Calculations on an As dangling bond (backed by one As, one Ga and one In) with added Cl near the interface of Al2O3 on As-terminated In0.5Ga0.5As(001) (0.9 Å into the In0.5Ga0.5As from interface 1, the upper As-terminated (001) face of In0.5Ga0.5As against Al2O3) with hybrid DFT (HSE06) (remark: one site in one model; the carrier is trapped on other atoms nearby; the site was built around H, so may be tight; a lower structure may be missing; the passivant doesn't stay bonded at the defect; the defect moves or rebonds away from this site; not checked against measurements) yield an Eb vs. free Cl atom (EF = EV of In0.5Ga0.5As, positive when bound) of 2.81 eV.